DFT results

r²SCAN+rVV10 predicts that a (11$\bar{2}$0)-oriented trigonal GaAl$_{3}$N$_{2}$P$_{2}$ surface (P3m1) (t$_{film}$ = 8.7 Å) has an ionization energy of 5.30 eV.
r²SCAN+SOC gives a neutral Zn-on-Au antisite (14-fold site) in Mg3Sc2Au2Zn (P-4m2) (32-atom cell, from the pure elements) (remark: doubtful: it includes the strain energy of another functional's geometry) a formation energy of 1.14 eV.
hybrid DFT (HSE06) gives a neutral In-on-Ba antisite (site 1 of 3) in Ba4In2O (P21/m) (28-atom cell, from the pure elements) (remark: doubtful: it includes the strain energy of another functional's geometry) a formation energy of 1.41 eV.
hybrid DFT (HSE06) gives VPd2Cu (P4/mmm) a calculated band gap of 0.00 eV.
r²SCAN+D3(BJ) predicts that a two-dimensional structure of monoclinic Zr$_{2}$NbSe$_{6}$ (zirconium niobium selenide) (C2/m) (layer count 1) (remark: doubtful) has a work function of 5.23 eV.
r²SCAN+D3(BJ) gives neutral v$_{Te}$ (site 1 of 4) in hexagonal vanadium ditelluride (VTe$_{2}$) (P$\bar{6}$m2) (36-site supercell) a density of states within about 0.4 eV of the Fermi level of 0.376 states/eV per atom, a spin polarisation near the Fermi level of 62.03 %, a net spin moment of the cell of 14.44 μB and a largest spin moment on one atom of 1.972 μB.
DFT (PBEsol) gives the (100) surface of Zr2Co2Au (P4/mbm) (6.9 Å film) a surface energy of 2.15 J/m².
hybrid DFT (HSE06) predicts that cubic Ti-W-Mn compound TiW$_{2}$Mn (F$\bar{4}$3m) has a density of states within about 0.2 eV of the Fermi level of 0.684 states/eV per atom and a mean Fermi velocity of 4.540 10⁵ m/s.